Formula & Space group & Theory & Formation energy [eV per atom] \\
\hline
Ag$_{3}$AuRu$_{2}$(SO$_{4}$)$_{6}$ & P-1, #2 & r2SCAN & -1.09 \\
LaInSb & P4/nmm, #129 & PBEsol & -0.79 \\
Bi2Cr3O12 & C2/c & r²SCAN+rVV10 & -1.70 \\
Ti$_{8}$W$_{17}$Al$_{7}$ & Fm-3m, #225 & r2SCAN & -0.08 \\
BAs & P4$_{2}$/mnm, #136 & r2SCAN & 0.03 \\
Na$_{2}$Ti$_{4}$O$_{9}$ & P-1, #2 & r²SCAN+rVV10 & -3.12 \\
WRh & Pnma, #62 & r2SCAN & -0.06 \\
LuZnGaO$_{4}$ & P2/m, #10 & r2SCAN & -2.53 \\